ordered Sn0.5Si0.5O2 (I4_1md), +1% axial strain in the [001] direction by PBE0 -> calculated smallest direct gap 4.561 eV
ferroelectric lithium niobate by PBE0@PBE -> calculated smallest direct gap 6.188 eV [measured: smallest direct gap = 4.0 eV (single crystal, 298 K, direct transition)]